First-principles data

nickel copper telluride (NiCuTe) (F-43m, No. 216)
functional: PBEsol
formation energy: -0.09 eV atom⁻¹

Pd-Cu-Zn compound Pd3CuZn2 (P4/mmm, No. 123)
functional: PBEsol
calculated band gap Eg: 0.00 eV

PdNi2Ge4 (R-3m), +1.5% biaxial strain in the (0001) plane
functional: r²SCAN
calculated band gap Eg: 0.00 eV

La4Ge2Br3Cl (Cm, No. 8)
functional: TM
remark: doubtful
average electron effective mass: 0.31 m_0

cadmium tin selenide (Cd5Sn3Se8) (R-3m, No. 166), (0001) plane strained biaxially by -1.5%
functional: optPBE-vdW
volume: 25.2 Å3/atom

ZnSiN2 (zinc silicon nitride) (R-3m, No. 166), +1% [11-20] uniaxial strain, lateral dimensions fixed
functional: PBEsol
calculated lowest direct band-gap energy E_dir: 2.716 eV

CdGePSb (I2_12_12_1, No. 24), constrained to the CdGePAs lattice
functional: PET-OMat-S+D3(BJ) (machine-learned potential)
lowest optical phonon frequency at Γ (imaginary shown as negative): -29.01 cm^-1

Sr2ThLi2Se5 (C2/m)
functional: r²SCAN
calculated band gap Eg: 1.70 eV

barium strontium tin telluride (BaSrSn2Te4) (P2/m, No. 10)
functional: PBEsol
formation energy: -0.97 eV atom⁻¹

ordered Sn0.5Ge0.5O2 (I-4m2, No. 119), pressure: 20 GPa
functional: PET-OMAD-S (machine-learned potential)
volume: 11.0 Å3/atom

copper zinc tin oxide (CuZnSn2O6) (R3, No. 146)
functional: PBEsol
remark: doubtful: the cell is unstable against strain in DFT
c11: 251.9 GPa
c12: 187.2 GPa
c13: 105.9 GPa
c33: 212.3 GPa
c44: -30.13 GPa

ordered Hg0.25Zn0.75Se (P-43m, No. 215)
functional: LDA
calculated lowest direct band-gap energy E_dir: 0.416 eV

titanium tantalum aluminum carbide (Ti2TaAlC2) (P6_3mc, No. 186)
functional: PET-OMat-S (machine-learned potential)
volume: 13.0 Å3/atom

Sr2ZnNAs (P21/m)
functional: PBEsol
calculated band gap Eg: 0.68 eV

B2PSb (R3m, No. 160), pressure: 4 GPa
functional: r²SCAN
remark: without LO-TO splitting
highest phonon wavenumber at q = 0 (without LO–TO splitting): 794 cm^-1

Ta-Mo compound Ta5Mo3 (Cmmm, No. 65)
functional: SevenNet-0 (machine-learned potential)
volume: 17.3 Å3/atom